First-principles data

amorphous InGaZnO4 cooled from the melt at 270 K/ps, Ga atom (bonded to 4 O at 1.83 to 1.88 Å), melt-quench model no. 2, without defects
functional: HSE06 on r2SCAN geometries
remark: such values missed their lab check; a learned potential made the glass
⁷¹Ga C_Q: -9.6 MHz